Calculated properties

Y3TaN4 (Cmmm), cell parameters taken from Sc3TaN4
functional: r²SCAN
density of states within about 0.2 eV of the Fermi energy: 0.181 states/eV per atom

Ti3Zn2Ga (P4/mmm), biaxially strained by -0.75% in the (001) plane
functional: HISS
density of states within about 0.2 eV of the Fermi energy: 0.611 states/eV per atom
total energy per atom referenced to zero strain: 1.213 meV atom⁻¹
average in-plane normal stress (+ tensile, − compressive): -1.642 GPa

TiCu2Al3 (Pm)
functional: r2SCAN+SOC
density of states within about 0.2 eV of the Fermi energy: 0.355 states/eV per atom

Mo2IrNi (P4/mmm)
functional: LDA
density of states within about 0.2 eV of the Fermi energy: 0.729 states/eV per atom
mean Fermi velocity ⟨vF⟩: 4.084 10⁵ m/s

TaSi2C3 (I-4m2)
functional: PBEsol
density of states within about 0.2 eV of the Fermi energy: 0.357 states/eV per atom
G_Hill: 81.00 GPa
Hill Young's modulus EH: 215.5 GPa
c11: 395.5 GPa
c12: 77.25 GPa
c13: 159.8 GPa

SrPdP (I41md), -0.5% axial strain in the [100] direction
functional: SG4
density of states within about 0.2 eV of the Fermi energy: 0.423 states/eV per atom
total energy per atom referenced to zero strain: 0.176 meV atom⁻¹
longitudinal stress in uniaxial tension (+) or compression (−): -0.473 GPa

YRhAuAg (Pmmm)
functional: vdW-DF3-opt2
density of states within about 0.2 eV of the Fermi energy: 0.122 states/eV per atom

Cu3Si2 (C2/m)
functional: HISS+SOC
density of states within about 0.2 eV of the Fermi energy: 0.203 states/eV per atom

YCoF6 (R-3), cell parameters taken from InCoF6
functional: LDA
density of states within about 0.2 eV of the Fermi energy: 0.963 states/eV per atom
spin polarisation in the vicinity of the Fermi level: -99.82 %
maximum atom-resolved spin moment: 3.090 μ_B

Sn2Si3C3 (Pm), +0.5% biaxial strain in the (100) plane
functional: r²SCAN
density of states within about 0.2 eV of the Fermi energy: 0.174 states/eV per atom
total energy per atom referenced to zero strain: 0.450 meV atom⁻¹
average in-plane normal stress (+ tensile, − compressive): 0.941 GPa

ReNi5 (Cmmm)
functional: PBEsol
density of states within about 0.2 eV of the Fermi energy: 0.998 states/eV per atom
G_Hill: 114.8 GPa
Hill Young's modulus EH: 300.1 GPa
ν_VRH: 0.307
speed of sound (longitudinal, polycrystalline): 5.850 km/s
speed of sound (shear waves, polycrystal): 3.086 km/s

Al2PSb (R-3m)
functional: BEEF-vdW
density of states within about 0.2 eV of the Fermi energy: 0.376 states/eV per atom

SrSnZnSb2 (Cmc21)
functional: HSE03
density of states within about 0.2 eV of the Fermi energy: 0.102 states/eV per atom

HfSnSe2Te2 (P3m1)
functional: rVV10
density of states within about 0.2 eV of the Fermi energy: 0.285 states/eV per atom
G_Hill: 12.48 GPa
Hill Young's modulus EH: 32.88 GPa
c11: 71.71 GPa
c12: 27.90 GPa
c13: 15.04 GPa

NbPt2 (Immm)
functional: rVV10
density of states within about 0.2 eV of the Fermi energy: 0.603 states/eV per atom
mean Fermi velocity ⟨vF⟩: 5.704 10⁵ m/s

La2Ru2Zn (Immm)
functional: PBEsol
density of states within about 0.2 eV of the Fermi energy: 0.602 states/eV per atom
direction-averaged ωp: 3.516 eV
directionally averaged resistivity–mean free path product: 18.80 10⁻¹⁶ Ω m²

Ge3S2Se2Te2 (P3m1)
functional: vdW-DF3-opt1
density of states within about 0.2 eV of the Fermi energy: 0.484 states/eV per atom

InCu4Sn (F-43m)
functional: MVS
density of states within about 0.2 eV of the Fermi energy: 0.253 states/eV per atom

Mn3Ni (Pm-3m)
functional: LDA
remark: doubtful
density of states within about 0.2 eV of the Fermi energy: 1.290 states/eV per atom
mean Fermi velocity ⟨vF⟩: 2.797 10⁵ m/s

α-Sr2VO4 (I4/mmm), +2.4% biaxial strain in the (100) plane, other dimensions held
functional: AM05
density of states within about 0.2 eV of the Fermi energy: 0.346 states/eV per atom
spin polarisation in the vicinity of the Fermi level: 83.31 %
maximum atom-resolved spin moment: 0.761 μ_B

La2ScAg (P4mm)
functional: SCAN
density of states within about 0.2 eV of the Fermi energy: 1.344 states/eV per atom
mean Fermi velocity ⟨vF⟩: 2.831 10⁵ m/s

MgHf2Sn (P4/mmm)
functional: rMS-RPBEl
density of states within about 0.2 eV of the Fermi energy: 0.762 states/eV per atom
mean Fermi velocity ⟨vF⟩: 4.473 10⁵ m/s

Mn2CoGa (F-43m), +3.6% (001) biaxial strain, out-of-plane dimension fixed
functional: mBEEF
density of states within about 0.2 eV of the Fermi energy: 0.633 states/eV per atom
mean Fermi velocity ⟨vF⟩: 3.394 10⁵ m/s
spin polarisation in the vicinity of the Fermi level: -27.83 %
maximum atom-resolved spin moment: 3.713 μ_B
total energy per atom referenced to zero strain: 24.40 meV atom⁻¹
average in-plane normal stress (+ tensile, − compressive): 8.160 GPa

CaCu2AgZn2 (P-3m1)
functional: PBEsol
density of states within about 0.2 eV of the Fermi energy: 0.379 states/eV per atom

Lu2In2S (R-3m), cell parameters taken from Sc2In2S
functional: PBEsol
density of states within about 0.2 eV of the Fermi energy: 0.519 states/eV per atom

BaCu2InS4 (I-42m)
functional: r²SCAN
density of states within about 0.2 eV of the Fermi energy: 0.417 states/eV per atom

CaGeC (P4/nmm)
functional: PBEsol
density of states within about 0.2 eV of the Fermi energy: 0.284 states/eV per atom
G_Hill: 43.12 GPa
Hill Young's modulus EH: 105.2 GPa
c11: 117.1 GPa
c12: 26.84 GPa
c13: 26.81 GPa

Ta2CSn (R-3m)
functional: r2SCAN+SOC
density of states within about 0.2 eV of the Fermi energy: 0.548 states/eV per atom
mean Fermi velocity ⟨vF⟩: 5.224 10⁵ m/s

Mo6PtAg (Pm-3)
functional: LDA
density of states within about 0.2 eV of the Fermi energy: 0.878 states/eV per atom

TaVRu2 (P4/mmm), on the lattice of ZrVRu2
functional: PBEsol+SOC
density of states within about 0.2 eV of the Fermi energy: 1.459 states/eV per atom
maximum atom-resolved spin moment: 1.157 μ_B
maximum on-site orbital magnetic moment (absolute value): 0.012 μ_B

Sn2CGe (P63mc), -1.2% biaxial strain in the (10-10) plane
functional: LDA+SOC
density of states within about 0.2 eV of the Fermi energy: 0.190 states/eV per atom

ZrVGa (I4/mmm)
functional: r²SCAN
density of states within about 0.2 eV of the Fermi energy: 0.915 states/eV per atom